Simulation summary

According to HSE06, stannite Ag2CdGeSe4 (100) (d_slab = 14.7 Å) has an average distance from each atom to its closest neighbor of 2.449 Å, a geometric slab thickness excluding atomic radii of 14.99 Å and a shortest interatomic distance of 2.308 Å. At the HSE06+D3 level, a 2D sheet of ZrSe2 [P-6m2, hexagonal] (5-layer-thick film) shows an average distance from each atom to its closest neighbor of 2.695 Å, a thickness between the outermost atoms of 29.52 Å and an average interlayer distance d of 6.550 Å.